First-principles data

aqueous species Cu(CN)<sub>2</sub>(H<sub>2</sub>O)⁻, T-shaped, singlet, ligand bound by 2 C; ligand, in any protonation state: cyanide by B3LYP-D4/C-PCM with no outer waters → d(Cu–C_ligand) 1.909 Å, Cu–OH2 bond length 2.441 Å